Q: What does r²SCAN give for Na2HI (P4/nmm)?
A: The electron effective mass for density of states calculations is 0.91 m0, the effective density of states for electrons at T = 300 K is 2.2e+19 cm^-3, the energy of the next conduction band above the lowest one is 0.00 eV, the hole effective mass is 4.2 m0, the density-of-states mass md* for holes is 8.5 m0 and the effective valence band density of states (300 K) is 6.2e+20 cm^-3.

Q: What does r²SCAN give for EuH₂O₄Si (I4̄2d)?
A: The electron effective mass for density of states calculations is 0.27 m0, the effective density of states for electrons at T = 300 K is 3.6e+18 cm^-3, the splitting between the lowest CB and the next like-spin CB is 0.51 eV, the separation between Ec↑ and Ec↓ is 0.26 eV and the energy offset ΔE to the next same-spin valence band is 0.00 eV.

Q: What does r²SCAN give for F₆SnTc (R3̄)?
A: The electron effective mass for density of states calculations is 22 m0, the effective density of states for electrons at T = 300 K is 2.5e+21 cm^-3, the splitting between the lowest CB and the next like-spin CB is 0.00 eV, the hole effective mass is 2.6 m0, the density-of-states mass md* for holes is 4.7 m0 and the effective valence band density of states (300 K) is 2.6e+20 cm^-3.

Q: What does r²SCAN+rVV10 give for CuDy₂RbSe₄ (Cmcm)?
A: The electron effective mass for density of states calculations is 0.86 m0, the effective density of states for electrons at T = 300 K is 2e+19 cm^-3, the energy of the next conduction band above the lowest one is 0.00 eV, the hole effective mass is 0.71 m0, the density-of-states mass md* for holes is 0.85 m0 and the effective valence band density of states (300 K) is 2e+19 cm^-3.

Task: estimate the r²SCAN result for dibismuth tetroxide (Pmc2₁).
Answer: electron effective mass for density of states calculations 1.7 m0, effective density of states for electrons at T = 300 K 5.5e+19 cm^-3, energy of the next conduction band above the lowest one 0.04 eV, hole effective mass 3.6 m0, density-of-states mass md* for holes 4.1 m0 and effective valence band density of states (300 K) 2.1e+20 cm^-3

Task: estimate the r²SCAN+rVV10 result for C₂₀H₁₈N₄O₁₅P₂V₄ (P1̄).
Answer: electron effective mass for density of states calculations 20 m0, effective density of states for electrons at T = 300 K 2.2e+21 cm^-3, splitting between the lowest CB and the next like-spin CB 0.32 eV, hole effective mass 46 m0, in-plane effective mass of holes 31 m0 and density-of-states mass md* for holes 14 m0

Task: estimate the r²SCAN+rVV10 result for BiCdSe2Br (C2/m).
Answer: electron effective mass for density of states calculations 0.47 m0, effective density of states for electrons at T = 300 K 8e+18 cm^-3, energy of the next conduction band above the lowest one 0.58 eV, hole effective mass 0.79 m0, density-of-states mass md* for holes 1.4 m0 and effective valence band density of states (300 K) 4.3e+19 cm^-3

Task: estimate the r²SCAN result for 1:2 ordered perovskite barium magnesium tantalum oxide.
Answer: electron effective mass for density of states calculations 0.88 m0, effective density of states for electrons at T = 300 K 2.1e+19 cm^-3, energy of the next conduction band above the lowest one 0.10 eV, hole effective mass 2.1 m0, density-of-states mass md* for holes 6.9 m0 and effective valence band density of states (300 K) 4.6e+20 cm^-3

Q: What does r²SCAN+U+rVV10 give for Br₈Mn₃Sn (R3̄m)?
A: The electron effective mass for density of states calculations is 5.8 m0, the effective density of states for electrons at T = 300 K is 3.5e+20 cm^-3, the splitting between the lowest CB and the next like-spin CB is 0.00 eV, the hole effective mass is 2.0 m0, the density-of-states mass md* for holes is 6.2 m0 and the effective valence band density of states (300 K) is 3.9e+20 cm^-3.

Task: estimate the r²SCAN+U result for CaCrF₅ (Immm).
Answer: electron effective mass for density of states calculations 5.6 m0, effective density of states for electrons at T = 300 K 3.4e+20 cm^-3, splitting between the lowest CB and the next like-spin CB 0.65 eV, hole effective mass 40 m0, density-of-states mass md* for holes 21 m0 and effective valence band density of states (300 K) 2.4e+21 cm^-3

Q: What does r²SCAN+rVV10 give for AgCs₃O₂ (Pnnm)?
A: The electron effective mass for density of states calculations is 1.7 m0, the effective density of states for electrons at T = 300 K is 5.7e+19 cm^-3, the energy of the next conduction band above the lowest one is 0.00 eV, the hole effective mass is 2.6 m0, the density-of-states mass md* for holes is 3.6 m0 and the effective valence band density of states (300 K) is 1.7e+20 cm^-3.

Q: What does r²SCAN+rVV10 give for chalcopyrite lithium selenoindate?
A: The electron effective mass for density of states calculations is 0.25 m0, the effective density of states for electrons at T = 300 K is 3.1e+18 cm^-3, the energy of the next conduction band above the lowest one is 1.27 eV, the hole effective mass is 0.93 m0, the density-of-states mass md* for holes is 1.2 m0 and the effective valence band density of states (300 K) is 3.4e+19 cm^-3.

Q: What does r²SCAN+rVV10 give for Cl₈CsNaNp₂ (C2/m)?
A: The electron effective mass for density of states calculations is 9.5 m0, the effective density of states for electrons at T = 300 K is 7.3e+20 cm^-3, the splitting between the lowest CB and the next like-spin CB is 0.00 eV, the separation between Ec↑ and Ec↓ is 0.76 eV, the hole effective mass is 8.3 m0 and the density-of-states mass md* for holes is 4.7 m0.

Task: estimate the r²SCAN result for Be₂F₆KNa (C2/c).
Answer: electron effective mass for density of states calculations 0.60 m0, effective density of states for electrons at T = 300 K 1.2e+19 cm^-3, energy of the next conduction band above the lowest one 2.67 eV, hole effective mass 20 m0, density-of-states mass md* for holes 26 m0 and effective valence band density of states (300 K) 3.3e+21 cm^-3

Q: What does r²SCAN+rVV10 give for C₉H₁₀EuNO₁₂ (P1̄)?
A: The electron effective mass for density of states calculations is 17 m0, the effective density of states for electrons at T = 300 K is 1.8e+21 cm^-3, the splitting between the lowest CB and the next like-spin CB is 0.00 eV, the separation between Ec↑ and Ec↓ is 2.88 eV, the hole effective mass is 24 m0 and the in-plane effective mass of holes is 32 m0.

Q: What does r²SCAN+rVV10 give for Al₂AmTe₄ (P4/nbm)?
A: The electron effective mass for density of states calculations is 0.15 m0, the effective density of states for electrons at T = 300 K is 1.5e+18 cm^-3, the splitting between the lowest CB and the next like-spin CB is 0.82 eV, the separation between Ec↑ and Ec↓ is 0.21 eV, the hole effective mass is 3.7 m0 and the density-of-states mass md* for holes is 3.6 m0.